Simulation summary

α-cristobalite SiO2(101) with 4.9 single silanols per nm², reaction O-H* + SiMe(OMe)3 + MeNH2 → O-SiMe(OMe)2* + MeOH + MeNH2 (first ligand exchange), 1.63 nm² cell | HSE06-D3(BJ)//r2SCAN+rVV10 (remark: r2SCAN+rVV10 missed its lab check on barriers) | activation barrier (from the adsorbed state) 0.75 eV | transition-state energy (relative to the separated reactants) -1.15 eV | reverse barrier (from the adsorbed products) 0.60 eV | overall barrier (largest rise from any state to a later one, desorption included) 1.22 eV